Simulation summary

Within PET-OMat-S (machine-learned potential), SnMnS3 (space group P21/m) is found to have an energy of formation of -0.4 eV per atom.
CaIr2In2 (space group P21/m) was studied in MACE-MPA-0 (machine-learned potential), where its shear modulus (Hill average) equals 17.48 GPa, its Young's modulus (Hill average) equals 48.96 GPa, its energy relative to the Fmmm structure equals 25.12 meV/atom, its Poisson's ratio (Hill average) equals 0.401, its longitudinal speed of sound in a polycrystal equals 3.315 km/s and its transverse speed of sound in a polycrystal equals 1.349 km/s.